HSE06 gives an O-site vacancy complexed with Sr at the Zr position (VO–SrZr) in monoclinic ZrO₂ in P2₁/c (charge -1, spin 1/2, on the O site with 3 Zr at a mean 2.09 Å, about C1 symmetry, nucleus: Sr with 6 O at 2.29 to 2.53 Å, part of the defect, 3.78 Å from the atom with the most spin) a nuclear quadrupole coupling constant of ⁸⁷Sr of 94.6 MHz, a η_EFG of 0.83, a site spin magnetisation (Voronoi-cell integration) of 0.149 electrons, a N_s↑ − N_s↓ in the atom's PAW sphere of 0.030 electrons, an integrated p spin density inside the atomic PAW sphere of 0.010 electrons and a d contribution to the site's PAW-sphere spin magnetisation of 0.034 electrons.
HSE06 gives Zr at the Hf position complexed with Sr at the Hf position (ZrHf–SrHf) in monoclinic HfO₂ (charge -1, spin 1/2, about C1 symmetry, nucleus: Sr with 7 O at 2.28 to 2.48 Å, part of the defect, 2.37 Å from the atom with the most spin) a nuclear quadrupole coupling constant of ⁸⁷Sr of 77.8 MHz, a η_EFG of 0.84, a site spin magnetisation (Voronoi-cell integration) of 0.018 electrons, a N_s↑ − N_s↓ in the atom's PAW sphere of 0.007 electrons, an integrated p spin density inside the atomic PAW sphere of 0.011 electrons and a d contribution to the site's PAW-sphere spin magnetisation of 0.009 electrons.